| compound | space group | case | theory | remark | result |
|---|---|---|---|---|---|
| aluminum vanadate | #216 | +2% biaxial strain parallel to (001) | LDA | - | mean atomic volume 21 A^3/atom |
| RbKBr2 | R-3m | - | BEEF-vdW | - | E_f -2.0 eV atom⁻¹ |
| BaLaCu2Ge2 | P-3m1 | - | PET-OMat-S (machine-learned potential) | - | E_f -0.5 eV atom⁻¹ |
| Cu2ORb2Se | #38 | - | LDA | - | electron band mass 0.42 m0 |
| Cs2RbBr3 | P-3m1 | - | r2SCAN | without LO-TO splitting | highest phonon wavenumber at q = 0 (without LO–TO splitting) 102 cm⁻¹ |
| AsAuCa2 | #160 | - | PBEsol | - | E_f -0.8 eV atom⁻¹ |
| CuInMgS4Zn | #82 | sheared by +4.5% between the [001] and [110] axes | r2SCAN | - | static relative permittivity 9 |
| N2VY | #166 | - | r2SCAN | - | E_f -1.4 eV atom⁻¹ |